Co3Al2Si (P4/mmm) / DFT (PBEsol) / C13 158.8 GPa / C33 277.6 GPa / C44 144.2 GPa / largest atomic spin magnetic moment 0.490 Bohr magnetons / Poisson's ratio from the Hill-averaged bulk and shear moduli 0.278 / polycrystalline longitudinal sound velocity 7.278 km s⁻¹
tetragonal lanthanum fluoride selenide / DFT (PBEsol) / C13 69.80 GPa / C33 121.0 GPa / C44 45.23 GPa / Poisson's ratio from the Hill-averaged bulk and shear moduli 0.298 / polycrystalline longitudinal sound velocity 4.736 km s⁻¹ / speed of sound (shear waves, polycrystal) 2.539 km s⁻¹
La2AsSe (P4/mmm) / DFT (PBEsol) / C13 19.87 GPa / C33 191.5 GPa / C44 24.99 GPa / Poisson's ratio from the Hill-averaged bulk and shear moduli 0.268 / polycrystalline longitudinal sound velocity 4.510 km s⁻¹ / speed of sound (shear waves, polycrystal) 2.538 km s⁻¹
cesium lead oxide Cs$_2$Pb$_2$O$_3$ (R$\bar{3}$m) / DFT-LDA / C13 6.44 GPa / C33 48.93 GPa / C44 8.87 GPa / Poisson's ratio from the Hill-averaged bulk and shear moduli 0.251 / polycrystalline longitudinal sound velocity 2.675 km s⁻¹ / speed of sound (shear waves, polycrystal) 1.543 km s⁻¹
sodium aluminum selenide NaAlSe$_2$ (R$\bar{3}$m) / DFT (PBEsol) / C13 22.07 GPa / C33 81.68 GPa / C44 26.13 GPa / Poisson's ratio from the Hill-averaged bulk and shear moduli 0.233 / polycrystalline longitudinal sound velocity 4.769 km s⁻¹ / speed of sound (shear waves, polycrystal) 2.813 km s⁻¹
In$_3$Ga$_2$P$_3$As$_2$ (R3m) / r2SCAN meta-GGA / C13 36.83 GPa / C33 142.6 GPa / C44 31.59 GPa / Poisson's ratio from the Hill-averaged bulk and shear moduli 0.272 / Vickers hardness H$_V$ from an empirical formula 5.544 GPa / polycrystalline longitudinal sound velocity 4.884 km s⁻¹
AcScTeO6 (P312) / PBEsol+D3(BJ) / C13 89.58 GPa / C33 152.2 GPa / C44 61.55 GPa / Poisson's ratio from the Hill-averaged bulk and shear moduli 0.323 / polycrystalline longitudinal sound velocity 5.584 km s⁻¹ / speed of sound (shear waves, polycrystal) 2.857 km s⁻¹
Ca5S4Se (I4/mmm) / r2SCAN meta-GGA / C13 22.74 GPa / C33 132.3 GPa / C44 34.38 GPa / Poisson's ratio from the Hill-averaged bulk and shear moduli 0.216 / polycrystalline longitudinal sound velocity 6.345 km s⁻¹ / speed of sound (shear waves, polycrystal) 3.819 km s⁻¹